Computed values

Mg2HfGa5 [I4/mmm], (100) surface, 10.0 Å film by PBEsol → surface energy 1.02 J/m2
Rh2Pt(110) slab [I4/mmm, tetragonal], 9.5 Å thick film by rev-vdW-DF2 (remark: doubtful: it includes the strain energy of another functional's geometry) → surface energy 2.67 J/m2
RbInPo(110) slab [Cmcm, orthorhombic], 8.9 Å thick film by MS0 (remark: doubtful: it includes the strain energy of another functional's geometry) → surface energy 0.36 J/m2
RuZn4(110) slab [I4/m, tetragonal], 8.8 Å thick film by r2SCAN → surface energy 1.13 J/m2
WRu12(001) slab [Im-3, cubic], 10.7 Å thick film by PBEsol → surface energy 3.05 J/m2
RhSn2(101) slab [I4/mcm, tetragonal], 6.4 Å thick film by rev-vdW-DF2 (remark: doubtful: it includes the strain energy of another functional's geometry) → surface energy 1.03 J/m2
Pt7SnSb2 [I4/mmm], (100) surface, 4.0 Å film by PET-OMat-S (machine-learned potential) → surface energy 1.14 J/m2
TaWC2 [P-6m2], (11-20) surface, 7.4 Å film by r2SCAN → surface energy 3.27 J/m2
potassium nitrite(010) slab [P21/c, monoclinic], 14.3 Å thick film by SevenNet-l3i5 (machine-learned potential) → surface energy 0.24 J/m2
Co2AgAl(11-20) slab [P3m1, trigonal], 4.0 Å thick film by PET-OMat-S (machine-learned potential) → surface energy 1.43 J/m2
LuAgTe2(10-10) slab [P-3m1, trigonal], 11.1 Å thick film by PBEsol → surface energy 0.55 J/m2
PdTeI(001) slab [P42/mmc, tetragonal], 11.2 Å thick film by rMS-RPBEl (remark: doubtful: it includes the strain energy of another functional's geometry) → surface energy 0.04 J/m2
ordered In0.25Ga0.75N(100) slab [I-42m, tetragonal], 9.3 Å thick film by HSE06 → surface energy 2.27 J/m2
Eu2RuH6(110) slab [Fm-3m, cubic], 7.8 Å thick film by SevenNet-0 (machine-learned potential) → surface energy 0.39 J/m2
Ba3MoO6 [C2/m], (010) surface, 9.1 Å film by r2SCAN (remark: doubtful: the cells may differ in a second way, such as a distortion that only some of them made, so their differences needn't come from the stated change) → surface energy 0.87 J/m2
MgAg2GeTe4 [I-42m], (100) surface, 12.7 Å film by PBEsol → surface energy 0.42 J/m2